Computed values

Ni_Mg in magnesium oxide MgO (charge -1, spin 1/2, about D2h symmetry, nucleus: Mg with 6 O at 2.05 to 2.11 Å, 4.2 Å from the atom with the most spin, mean of 2 alike) was studied in r2SCAN on HSE06 geometries (remark: the isotropic part lacks core polarization), where its ²⁵Mg isotropic hyperfine coupling constant equals -1.90 MHz and its anisotropic ²⁵Mg hyperfine coupling constant b (A∥ = a + 2b) equals -0.19 MHz.